[HISS] O vacancy with added N near the amorphous SiO2/amorphous InGaZnO4 interface, 0.3 Å into the amorphous SiO2 from interface 1 (remark: one site in one model; a metastable level in HSE06; the passivant doesn't stay bonded at the defect; the defect moves or rebonds away from this site; a nearby site is lower; a lower state of another sort isn't counted; includes a wider rearrangement of the stack; an unsure charge correction; its depth differs with its charge; the same calculation in HSE06 missed its lab check): thermodynamic transition level ε(+5/+4) relative to the valence band maximum of amorphous InGaZnO4 = 2.64 eV